According to r2SCAN, an Au(Rh) center (6-fold site) in Rh7Yb4Sb6 (space group Im-3m) (sublattice concentration 1/14) has a lattice parameter a of 8.777 Å, an average of the 6 shortest interatomic distances from the doping site of 2.874 Å and a change in cell volume per atom of 2.021 %.